Y4C2Te [P21/m], I substituting for Te, 1 in 4 by v2-sregTM => density of states N(E) averaged over approximately E$_{F}$ ± 0.4 eV 0.501 states/eV per atom